Ni2Si in I4/mmm; PBE (remark: without LO-TO splitting); highest phonon wavenumber at q = 0 (without LO–TO splitting) 398 cm^-1
F4Si, nanosheet; r2SCAN+SOC (remark: without LO-TO splitting); highest phonon wavenumber at q = 0 (without LO–TO splitting) 1118 cm^-1
Hg2Mg2S3Se in P3m1; SevenNet-l3i5 (machine-learned potential) (remark: without LO-TO splitting); highest phonon wavenumber at q = 0 (without LO–TO splitting) 333 cm^-1
LuO4Ta in P-4m2, P = 6 GPa; PBEsol (remark: without LO-TO splitting); highest phonon wavenumber at q = 0 (without LO–TO splitting) 697 cm^-1